HgC2H6 in No. 14; r²SCAN+D4; dominant Raman peak position (shifts > 50 cm⁻¹): 512 cm-1; Raman scattering efficiency of the strongest peak above 50 cm⁻¹: 572.9 10⁻⁹ per cm and steradian; total Raman dS/dΩ (non-LO modes with ω > 50 cm⁻¹): 2136.9 10⁻⁹ per cm and steradian; area of the strongest Raman peak normalized to the total area above 50 cm⁻¹ (LO phonons omitted): 27 %; highest Γ-point phonon frequency without LO–TO splitting: 3119 cm-1
Co2O3 in No. 167; r²SCAN+U (remark: with a line 96% as strong at 639 cm⁻¹); dominant Raman peak position (shifts > 50 cm⁻¹): 468 cm-1